{"formula": "β-carborundum", "case": "I(C) defect, defects of charge +1, ignoring scattering from mobile carriers", "xc": "PBEsol (partly with r2SCAN force constants) + T-matrix and Boltzmann transport", "remark": "the same calculation in r2SCAN missed its lab check on dopants that give free carriers; the defect's scattering is probably a little low; may not be converged in the phonon mesh; from a small supercell, whose images affect the defect strongly", "defect concentration giving ΔκL/κL,0 = −10% at 300 K [per cm³]": 2.2e+18, "defect concentration giving ΔκL/κL,0 = −50% at 300 K [per cm³]": 4e+19}
{"formula": "ZnInGaO4", "sg": "R3m", "case": "Ce on In's site, ordered model, charge +1, no free-carrier scattering, averaged over directions", "xc": "r2SCAN + T-matrix and Boltzmann transport", "remark": "this method missed its lab check on dopants that give free carriers; the defect's scattering is probably a little low; the real, disordered material conducts heat much less well", "defect concentration giving ΔκL/κL,0 = −10% at 300 K [per cm³]": 1.4e+20}
{"formula": "diamond (carbon)", "case": "W(C) defect, off-centre W configuration with q = +2, phonon–electron scattering omitted", "xc": "PBEsol (partly with r2SCAN force constants) + T-matrix and Boltzmann transport", "remark": "the same calculation in r2SCAN missed its lab check on dopants that give free carriers; from a small supercell, whose images affect the defect strongly", "defect concentration giving ΔκL/κL,0 = −10% at 300 K [per cm³]": 7.1e+17, "defect concentration giving ΔκL/κL,0 = −50% at 300 K [per cm³]": 1.1e+19}
{"formula": "zinc-blende ZnTe", "case": "In(Zn) defect, defects of charge +1, ignoring scattering from mobile carriers", "xc": "PBEsol (partly with r2SCAN force constants) + T-matrix and Boltzmann transport", "remark": "the same calculation in r2SCAN missed its lab check on dopants that give free carriers; the defect's scattering is probably a little low; the change in the bonds probably reaches beyond the atoms calculated", "defect concentration giving ΔκL/κL,0 = −10% at 300 K [per cm³]": 5.5e+19, "defect concentration giving ΔκL/κL,0 = −50% at 300 K [per cm³]": 7.1e+20}
{"formula": "wurtzite zinc monoxide", "case": "N(i) defect, charge state +1, 2 unpaired electrons, free-carrier scattering neglected, directionally averaged", "xc": "r2SCAN + T-matrix and Boltzmann transport", "remark": "this method missed its lab check on dopants that give free carriers; the defect's scattering is probably a little low; leaves out scattering by the defect's spin or reorientation; rough, as an atom is too loosely held to be harmonic", "defect concentration giving ΔκL/κL,0 = −10% at 300 K [per cm³]": 2.6e+19, "defect concentration giving ΔκL/κL,0 = −50% at 300 K [per cm³]": 4.2e+20}
{"formula": "zinc-blende ZnSe", "sg": "F-43m", "case": "C(Zn) defect, charge state q = 0", "xc": "PBEsol (partly with r2SCAN force constants) + T-matrix and Boltzmann transport", "remark": "the same calculation in r2SCAN missed its lab check; from a small supercell, whose images affect the defect strongly", "defect concentration giving ΔκL/κL,0 = −10% at 300 K [per cm³]": 9.4e+18, "defect concentration giving ΔκL/κL,0 = −50% at 300 K [per cm³]": 1.6e+20}
{"formula": "bixbyite In2O3", "sg": "Ia-3", "case": "Si on O's site, charge +4, Si relaxed off the site, like an interstitial beside a vacancy, no free-carrier scattering", "xc": "r2SCAN + T-matrix and Boltzmann transport", "remark": "this method missed its lab check on dopants that give free carriers; the defect's scattering is probably a little low", "defect concentration giving ΔκL/κL,0 = −10% at 300 K [per cm³]": 4.9e+18, "defect concentration giving ΔκL/κL,0 = −50% at 300 K [per cm³]": 8.5e+19}
{"formula": "β-gallia", "case": "Gd(Ga) defect, octahedral Ga site, neutral charge state, directionally averaged", "xc": "PBEsol (partly with r2SCAN force constants) + T-matrix and Boltzmann transport", "remark": "the same calculation in r2SCAN missed its lab check", "defect concentration giving ΔκL/κL,0 = −10% at 300 K [per cm³]": 1.8e+19, "defect concentration giving ΔκL/κL,0 = −50% at 300 K [per cm³]": 4.3e+20}
{"formula": "wurtzite GaN", "sg": "P63mc", "case": "Cr on Ga's site, neutral, 3 unpaired electrons, averaged over directions", "xc": "HSE06 (partly with r2SCAN force constants) + T-matrix and Boltzmann transport", "remark": "the same calculation in r2SCAN missed its lab check; leaves out scattering by the defect's spin or reorientation; from a small supercell, whose images affect the defect strongly; the force constants are rough", "defect concentration giving ΔκL/κL,0 = −10% at 300 K [per cm³]": 9.3e+18, "defect concentration giving ΔκL/κL,0 = −50% at 300 K [per cm³]": 1.3e+20}
{"formula": "beta-trisilicon tetranitride", "case": "Pt(i) defect, direction-averaged value for charge-neutral defects", "xc": "PBEsol (partly with r2SCAN force constants) + T-matrix and Boltzmann transport", "remark": "the same calculation in r2SCAN missed its lab check; may not be converged in the phonon mesh; the change in the bonds probably reaches beyond the atoms calculated; this method makes the pure crystal's conductivity far too high; a defect's relative effect may be much too large", "defect concentration giving ΔκL/κL,0 = −10% at 300 K [per cm³]": 5.7e+18, "defect concentration giving ΔκL/κL,0 = −50% at 300 K [per cm³]": 9.9e+19}